{"compound": "monoclinic Pb7O7BBr3", "space_group": "C2/c", "method": "PBE+D3", "formation enthalpy [eV atom⁻¹]": -1.33}
{"compound": "magnesiochromite (Cr2MgO4)", "method": "HSE06", "unit-cell edge length a [Å]": 8.323, "experiment": "a = 8.333 Å (picrochromite, spinel, 299 K, X-ray diffraction)"}